First-principles data

[transition-state theory on ωB97M-V//r²SCAN+rVV10] amorphous SiO2 with 4.1 OH per nm², Mo(CO)6 adsorbed on a full inhibitor layer of (dimethylamino)dimethyl(octyl)silane (bound by SiMe2(nOct)(NMe2) + H* → SiC10H23* + C2H7N; 2.8 per nm²), less one molecule per cell,, 1.45 nm² cell, gas at 10 Pa (remark: not checked against measurements; a better pose may have been missed; one patch of a glass that a learned potential made; the reference layer relaxed to a lower form; the slab has a lower form; with estimated vibrations): common logarithm of the fraction of sites occupied by the intact molecule at equilibrium at 250 °C, disregarding reactions = -7.8
[transition-state theory on rev-vdW-DF2//r²SCAN+rVV10] bare Ru(0001), tricarbonyl(trimethylenemethane)ruthenium adsorbed on a full inhibitor layer of p-toluidine (bound by toluidine → C7H8N* + ½ H2; 1.9 per nm²), less one molecule per cell,, 1.57 nm² cell (remark: not checked against measurements; with estimated vibrations): activation energy for molecular desorption from the Arrhenius equation at 250 °C = 3.41 eV, log10 of the rate coefficient for molecular desorption in s⁻¹ at 150 °C = -22.5, log10 of the rate coefficient for molecular desorption in s⁻¹ at 250 °C = -14.7, log10 of the rate coefficient for molecular desorption in s⁻¹ at 350 °C = -9.4